Calculated properties

Formula, Space group, System, Theory, Remark, Result, experimental value
CsNpAgS3, Cmcm, +1.2% biaxial strain in the (001) plane, hybrid DFT (HSE06), doubtful, computed energy gap 1.9 eV, -
VPtSe2Te2, -, sheet, optB86b-vdW, doubtful, WF 4.5 eV, -
Cs1 S2 Sc1, "R-3m, rhombohedral", -, LAK, -, computed energy gap 2.2 eV, -
Gd1 Mn2 Si2, "I4/mmm, tetragonal", +1.6% biaxial strain in the (001) plane, PBEsol+SOC, -, density of electronic states g(E) within roughly 0.2 eV on either side of the Fermi level 0.547 states/eV per atom; largest local spin magnetic moment μ_spin 6.726 μB; largest orbital moment magnitude on any atom 0.029 μB, -
beta-Li3TaO4, C2/c, -1% uniaxial strain along [100], DFT (r2SCAN), doubtful, average electron effective mass 1.67 m₀, -
Ag2AuIn, P4/mmm, -, PET-OMat-S (machine-learned potential), -, E_form -0.1 eV/atom, -
Ta6FeC3S6, C2/m, -, DFT (r2SCAN), "doubtful: a missing or small moment may come from starting with too little spin, or none", density of electronic states g(E) within roughly 0.4 eV on either side of the Fermi level 0.306 states/eV per atom, -
Heusler FeCo2Ge, -, -, SevenNet-l3i5 (machine-learned potential), -, volume 12 Å³/atom, -
In2 O1 Sr6, "Fm-3m, cubic", +1% uniaxial strain along [111], HSE12s, -, density of electronic states g(E) within roughly 0.2 eV on either side of the Fermi level 1.047 states/eV per atom; strain energy E_s 0.561 meV per atom; uniaxial stress (tension positive) 0.542 GPa, -
C4 Cl3 Co1 O4 Pb1, "R3, rhombohedral", -, HSE06+D3(BJ), -, computed energy gap 3.5 eV, -
Ni1 P2 U1, "P4/nmm, tetragonal", -, PET-OMat-S (machine-learned potential), -, "C44 86.06 GPa; VRH Poisson's ratio 0.266; isotropic aggregate V_P 4.995 km s⁻¹; speed of sound (shear waves, polycrystal) 2.821 km s⁻¹; elastic Debye temperature θ_D 372.2 K", -
Bi2 Sn1 Zn1, "P4/mmm, tetragonal", -, PET-OMat-S (machine-learned potential), -, E_form 0.2 eV/atom, -
A15 V3Au, "Pm-3n, cubic", +1% uniaxial strain along [001], SCAN, -, computed energy gap 0.0 eV, "unstrained V3Au (A15, Pm-3n): band gap 0 eV (a metal, no gap)"
O8 Si2 Sn1 Zr1, "I-4, tetragonal", "+3% biaxial strain in the (001) plane, other dimensions held", DFT-LDA, -, computed min. direct gap 2.304 eV, -
K3 Te4 V1, "I-43m, cubic", -, r2SCAN+D3(BJ)-ATM, -, average electron effective mass 0.85 m₀, -
Co1 Cr2 Ni1 Zn2, "Amm2, orthorhombic", -, WC, -, density of electronic states g(E) within roughly 0.2 eV on either side of the Fermi level 0.510 states/eV per atom, -